Computed values

Compound  Symmetry  System  Functional  Result
RuMoP  #189  (10-10) face, 21.0 Å film  DFT (PBE)  specific surface energy 2.49 J/m^2
K₂BrCl  #123  -  r2SCAN meta-GGA  maximum zone-centre vibrational frequency of the computational cell 146.4 cm⁻¹; mixing enthalpy with respect to Fm-3m KCl and Fm-3m KBr 9.927 meV atom⁻¹